[r2SCAN+rVV10] unpassivated Ge(111)-2×2 surface with germanium adatoms, reaction Si3H8(g) → Si2H5* + SiH3* (dissociative adsorption; Si2H5 goes to the Ge rest atom and SiH3 to the Ge adatom) at an adatom and the nearest rest atom (bare Ge and bare Ge), 1.66 nm² slab cell (remark: this method missed its lab check on barriers): Ea from the adsorbed state = 0.69 eV, saddle-point energy relative to the separated reactants = 0.24 eV, reverse activation energy = 1.67 eV, overall barrier height, largest energy difference between any state and a later, higher one = 0.69 eV
[rev-vdW-DF2//r2SCAN+rVV10] silicon (100) surface in the 2×1 reconstruction with one fluorine atom at each end of every dimer, etch step (*Si)SnF3 → *SiF + SnF2(g) (SnF2 leaving; once the site has reacted with 2 F2; Sn in place of the reacting Si atom), periodic slab with a lateral area of 1.18 nm² (remark: r2SCAN+rVV10 missed its lab check on barriers): kinetic barrier = 0.31 eV, overall barrier height (greatest energy of any state above any preceding one, desorption steps included) = 1.02 eV
[RPBE//r2SCAN+rVV10] amorphous SiO2 terminated with free OH groups at 1.4 per nm², etch step (*O)3Si(OH) + HF(g) + NH3(g) → (*O)3SiF + H2O(g) + NH3(g) (HF replacing OH, with NH3 as the proton's relay), at the Si atom initially coordinated to four O atoms at 1.62, 1.63, 1.65 and 1.66 Å, breaking the 1.62 Å bond, 1.45 nm² supercell (remark: r2SCAN+rVV10 missed its lab check on barriers; a lower path may exist; one patch of a glass that a learned potential made; one site of one small amorphous model; the surface is metastable, as it has a lower form): Ea (from the adsorbed state) = 0.73 eV, relative TS energy (separated reactants = 0) = -0.05 eV, energy barrier for the reverse reaction, starting from an intermediate = 0.15 eV, overall barrier height (greatest energy of any state above any preceding one, desorption steps included) = 0.73 eV
[r2SCAN+rVV10] otherwise H-covered Ge(001)-2×1, reaction SiH2Cl2(g) → SiH2Cl* + Cl* (dissociative adsorption; SiH2Cl goes to the Ge atom and Cl to the Ga atom) at the two atoms of one dimer (bare Ge and bare Ga), 2.56 nm² cell (remark: this method missed its lab check on barriers): Ea from the adsorbed state = 0.55 eV, saddle-point energy relative to the separated reactants = 0.04 eV, reverse activation energy = 1.23 eV, overall barrier height, largest energy difference between any state and a later, higher one = 0.55 eV